Computed values

## GaSnBi2 (No. 123)
r2SCAN+rVV10 results
perceptual lightness L*: 91
redness (a*): 0.00
b* coordinate in CIELAB colour space: 0.00
CIELAB chroma C*: 0.00

## Sc4CoRu2Ga (R-3m)
DFT (r2SCAN) results
volume scaling exponent of the magnetic moment: 2.29
bulk modulus B: 119 GPa

## SrV2O5 (No. 59)
r2SCAN+U results
G: 45.6 GPa
elastic modulus: 113 GPa
Poisson's ratio: 0.23
mass density: 4.19 g/cm3
bulk modulus B: 55.5 GPa
universal elastic anisotropy index: 2.0

## Tl2NpI2Cl4 (No. 12)
r2SCAN+rVV10 results
absolute local spin moment on Np including SOC: 2.74 Bohr magnetons
total spin mag. moment incl. SO coupling: 2.88 μB per formula unit

## SrNiSi (No. 198)
DFT (r2SCAN) results
stiffness coefficient c11: 113 GPa
stiffness coefficient c12: 56.3 GPa
stiffness coefficient c44: 39.6 GPa

## CsK2PtO2 (No. 58)
hybrid DFT (HSE06) results
max. abs. magnetic moment per Pt atom (within atomic spheres): 0.43 Bohr magnetons
max. abs. magnetic moment per O atom (within atomic spheres): 0.20 Bohr magnetons

## Ta4Nb3Co6 (No. 166)
DFT (r2SCAN) results
net magnetization: 0.068 T
spin polarisation at the Fermi level: -6 %

## Rb8Co3O8 (No. 12)
r2SCAN+U results
average partial charge on rubidium by Bader partitioning: 0.83 e
average partial charge on cobalt by Bader partitioning: 1.12 e
average partial charge on oxygen by Bader partitioning: -1.25 e

## CaNi2(PO4)2 (No. 148)
hybrid DFT (HSE06) results
max. abs. magnetic moment per Ni atom (within atomic spheres): 1.73 Bohr magnetons

## Ni2B (dinickel boride) (No. 12)
DFT (r2SCAN) results
energy width ΔE of the hyperbolic window: 0.00 eV
mean imaginary part of the interband dielectric function from 800 to 2500 nm: 35

## Rb2NpPuS4 (No. 10)
r2SCAN+rVV10 results
formation enthalpy: -1.95 eV/atom

## Au2CuAl (No. 8)
DFT (r2SCAN) results
electric field gradient Vzz at Cu: -2.34 ×10²¹ V/m²
EFG asymmetry (Cu): 0.68
Cu NQCC (absolute value): 12.5 MHz
position of the highest-frequency peak in the copper NQR spectrum: 6.69 MHz
electric field gradient Vzz at Al: -0.49 ×10²¹ V/m²
EFG asymmetry (Al): 0.71

## RbNa2Fe3(P2O7)2Cl (No. 15)
r2SCAN+U results
stiffness coefficient c11: 112 GPa
stiffness coefficient c12: 32.0 GPa
stiffness coefficient c13: 54.0 GPa
stiffness coefficient c22: 117 GPa
stiffness coefficient c23: 40.3 GPa
stiffness coefficient c33: 114 GPa

## BaMgZnSn2 (No. 119)
DFT (r2SCAN) results
bandgap calculated with spin–orbit coupling (SOC): 0.00 eV

## Pt8Zn2Ga (No. 12)
DFT (r2SCAN) results
formation enthalpy: -0.36 eV/atom

## Cs2HoLuS4 (No. 164)
r2SCAN+rVV10 results
atomic volume: 27.7 Å³ per atom